Calculated properties

According to optB88-vdW, MoReS2Te2 (space group No. 156) ((0001) biaxial strain, ε = -1%) has a density of states within about 0.2 eV of the Fermi level of 0.478 states/eV per atom, an energy relative to the unstrained cell of 2.140 meV/atom and a mean in-plane stress, positive in tension of -1.533 GPa.

At the DFT-PBEsol level, Mg2Na2CS (space group No. 99) ((001) biaxial strain, ε = -1.5%) (remark: doubtful) shows a hole mass (harmonic mean over directions) of 1.533 m_e.